First-principles data

| formula | case | functional | remark | E$_{ads}$ − E$_{ads}$(clean surface), positive if weaker [eV] |
|---|---|---|---|---|
| adsorbed COOH on Ru(10$\bar{1}$5) bearing 0.6 preadsorbed 4-isopropyltoluene (p-cymene) molecules per nm² | 1.69 nm² cell, cymene: p-cymene | RPBE//rev-vdW-DF2 | the same calculation in rev-vdW-DF2 missed its lab check on clean surfaces; the search may have missed a lower arrangement of the layer; the clean surface's cell may differ in width | 0.15 |